Crystal; Space group; Case; Method; Remark; ρ(300 K) [μΩ·cm]; experiment
Ti4C3; I4/mmm; -; GGA-PBEsol; -; 29.6; -
BaRu2Sb2; I4/mmm; -; r2SCAN meta-GGA; -; 33.3; -
BaSr2Mg; P4mm; -; GGA-PBEsol; -; 58.4; -
ScTiRh; P-62m; -; r2SCAN meta-GGA; doubtful; 168.6; -
V2NbCN2; Imm2; -; r2SCAN meta-GGA; -; 31.5; -
TaPtAl; I4mm; -; GGA-PBEsol; -; 17.4; -
Mg2ScCu; F-43m; at the lattice parameters of Mg2ScPd; GGA-PBEsol; -; 22.6; -
BaCaPtAl; R3m; -; GGA-PBEsol; -; 67.1; -
TaMo; Cmme; -; GGA-PBEsol; -; 7.0; -
TiN; -; biaxially strained by -2.4% in the (111) plane; GGA-PBEsol; -; 12.2; unstrained TiN (rock-salt, Fm-3m): resistivity 25 μΩ cm
Y2Rh3Zn; R-3m; -; r2SCAN meta-GGA; -; 30.5; -
LaYMo2B2N2; P4mm; -; GGA-PBEsol; -; 15.2; -